Q: What does ωB97X-D3(BJ) give for gaseous ZnH(hmds) (name: (bis(trimethylsilyl)amido)hydridozinc)?
A: The distance between the central Zn atom and a coordinating H atom is 1.525 Å, the r(Zn-N) is 1.829 Å and the bond angle ∠(H–Zn–N) is 180 deg.